Calculated properties

| crystal | symmetry | functional | remark | E_f [eV atom⁻¹] |
|---|---|---|---|---|
| NbMo3Cu2Al6 | P3m1 | HSE06 | doubtful: it includes the strain energy of another functional's geometry | -0.28 |
| Pb4CdS5 | I4/m | LDA | doubtful: it includes the strain energy of another functional's geometry | -0.58 |
| Ni2PtI9 | P3 | r2SCAN | doubtful: it includes the strain energy of another functional's geometry | -0.17 |
| Sr2Ir2CuSi3 | Amm2 | LDA | doubtful: it includes the strain energy of another functional's geometry | -0.72 |
| cubic elpasolite Cs2KInCl6 | - | PBEsol | - | -1.75 |
| cobalt phosphosulphide (CoPS) | Pmn2_1 | mBEEF | doubtful: it includes the strain energy of another functional's geometry | -0.60 |
| BaPt2Al2 | I4/mmm | OFR2 | doubtful: it includes the strain energy of another functional's geometry | -0.95 |
| InAl4As2Sb3 | Cm | r2SCAN | - | -0.36 |
| Hf4TeSe3 | C2 | optB88-vdW | doubtful: it includes the strain energy of another functional's geometry | -0.95 |
| RhZnSn | F-43m | PBEsol | - | -0.30 |
| Ti3RhCo8 | P2/m | PET-OMat-S (machine-learned potential) | - | -0.31 |
| Y3ScIr4 | P4/mmm | HSE06 | doubtful: it includes the strain energy of another functional's geometry | -0.97 |
| Cr3MoC2 | Fmm2 | RPA@r2SCAN | - | 0.11 |
| Pd3Te4 | C2/m | HSE06 | - | -0.44 |
| NaAcPo2 | R-3m | optPBE-vdW | doubtful: it includes the strain energy of another functional's geometry | -1.22 |
| CoPtB2 | C2/m | HSE06 | - | 0.03 |